{"formula": "lone copper atom on cobalt (0001) carrying 25% of a monolayer of carbon", "xc": "transition-state theory on RPBE", "remark": "not checked against measurements; the added element's arrangement is assumed; only a scale, as the barrier is under 3 kT", "rate per path of hopping in the easiest direction (400 °C) [s⁻¹]": 1.5e+11}
{"formula": "hydroxylated α-Al2O3(0001), with 15.3 bridging OH per nm²", "case": "F atom (bonded to Mo) of intact adsorbed MoF6, coverage 0.73 per nm²", "xc": "r2SCAN+rVV10", "remark": "a bond of the surface opens", "bond length F-Mo [Å]": 1.83, "height above the adsorbate-free surface's top heavy atom [Å]": 4.2}